DFT results

## Ag at the Σ7 (321)[-111] symmetric tilt grain boundary in fcc Cu, substituting for Cu, 1.05 solute atoms per nm²
r2SCAN + Landauer transport results
remark: this method missed its lab check on pure metals' clean boundaries; may not be converged
specific resistance added to the clean boundary's: 0.001 fΩ m²
specific resistance: 0.157 fΩ m²
mean electron reflection probability: 15.2 %
Landauer conductance per area: 0.9701 ×10¹⁵ S/m²

## Al-doped Σ7 (321)[-111] symmetric tilt grain boundary of bcc Mo, replacing Mo, 5.38 solute atoms per nm²
PBEsol + Landauer transport results
remark: the same calculation in r2SCAN missed its lab check on pure metals' clean boundaries; the solute changed the boundary's structure; may not be converged
specific resistance added to the clean boundary's: 0.487 fΩ m²
specific resistance: 1.23 fΩ m²
mean electron reflection probability: 60.2 %
Landauer conductance per area: 0.4908 ×10¹⁵ S/m²

## Cu impurity at the hcp Ru (10-11)[1-210] symmetric tilt GB, replacing Ru, 2.53 solute atoms per nm²
LAK + Landauer transport results
remark: the same calculation in r2SCAN missed its lab check on pure metals' clean boundaries; may not be converged
specific resistance added to the clean boundary's: 0.193 fΩ m²
specific resistance: 0.481 fΩ m²
mean electron reflection probability: 43.9 %
Landauer conductance per area: 0.9136 ×10¹⁵ S/m²

## H in an interstitial site of the Σ3 (111)[1-10] symmetric tilt boundary of CsCl-type NiAl, with 3.52 solute atoms per square nanometre
PBEsol + Landauer transport results
remark: the same calculation in r2SCAN missed its lab check on pure metals' clean boundaries; may not be converged
specific resistance added to the clean boundary's: 0.024 fΩ m²
specific resistance: 0.703 fΩ m²
mean electron reflection probability: 43.3 %
Landauer conductance per area: 0.6151 ×10¹⁵ S/m²

## manganese on the Ru sublattice at the Σ3 (111)[1-10] symmetric tilt grain boundary in RuAl with the CsCl structure, with 1.62 solute atoms per square nanometre
PBEsol + Landauer transport results
remark: the same calculation in r2SCAN missed its lab check on pure metals' clean boundaries; what a magnetic solute adds depends strongly on the functional; may not be converged
specific resistance added to the clean boundary's: 0 fΩ m²
specific resistance: 1.50 fΩ m²
mean electron reflection probability: 67.5 %
Landauer conductance per area: 0.4505 ×10¹⁵ S/m²

## aluminum at the (001) twist boundary (Σ5) of fcc rhodium, replacing Rh, 2.77 solute atoms per nm²
PBEsol + Landauer transport results
remark: the same calculation in r2SCAN missed its lab check on pure metals' clean boundaries; may not be converged
specific resistance added to the clean boundary's: 0.103 fΩ m²
specific resistance: 0.525 fΩ m²
mean electron reflection probability: 55.3 %
Landauer conductance per area: 1.055 ×10¹⁵ S/m²

## interstitial carbon impurity in an asymmetric Σ75 coincidence boundary of fcc iridium, (3 -4 0)/(2 -11 10), 52.2°, stability rank 82 (of 160 sites, from the most stable down) by ML interatomic potential, 0.9 solute atoms per nm² of area
LAK + Landauer transport results
remark: the same calculation in r2SCAN missed its lab check on pure metals' clean boundaries
specific resistance added to the clean boundary's: 0.021 fΩ m²
specific resistance: 0.637 fΩ m²
mean electron reflection probability (incident from the (3 -4 0) grain): 56.2 %
mean electron reflection probability (incident from the (2 -11 10) grain): 55.5 %
Landauer conductance per area: 0.8776 ×10¹⁵ S/m²

## O occupying an interstitial site at the (131) twin boundary of C54-structured TiSi2, solute coverage 1.37 nm⁻², axes a < b < c
LAK + Landauer transport results
remark: the same calculation in r2SCAN missed its lab check on pure metals' clean boundaries; may not be converged
specific resistance added to the clean boundary's: -0.14 fΩ m²
specific resistance: 1.77 fΩ m²
mean electron reflection probability: 52.6 %
Landauer conductance per area: 0.2977 ×10¹⁵ S/m²

## Ru substituting for Sc at the Σ5 (210)[001] symmetric tilt grain boundary in L12 Al3Sc, 2.68 solute atoms per nm²
LAK + Landauer transport results
remark: the same calculation in r2SCAN missed its lab check on pure metals' clean boundaries; may not be converged
specific resistance added to the clean boundary's: 0.43 fΩ m²
specific resistance: 1.99 fΩ m²
mean electron reflection probability: 53.3 %
Landauer conductance per area: 0.2681 ×10¹⁵ S/m²